Task: estimate the SevenNet-0 (machine-learned potential) result for SnCuAu2 (R3m).
Answer: bulk modulus 89 GPa